## β-Ga2O3(010) (clean, reconstructed surface), recoil ejection of Ga from the surface, 20.55 eV recoil of an Ga lying 0.29 Å below the topmost atom (4 Ga-O bonds to the surface) at 50° to the outward normal, random open azimuth, 1.37 nm² supercell, 0 K, one trajectory
r2SCAN molecular dynamics results
restoring force on the gallium atom at t = 97.96 fs: 0.92 eV/Å
restoring force on the gallium atom at t = 117.53 fs: 0.75 eV/Å
restoring force on the gallium atom at t = 139.33 fs: 0.45 eV/Å